Simulation summary

At the AM05 level, Ga2InP3 (space group C222_1, No. 20) shows a calculated band gap of 1.38 eV.

At the DFT-r2SCAN level, Y3TaSe7 (space group Cmcm) shows a calculated band gap of 0.72 eV.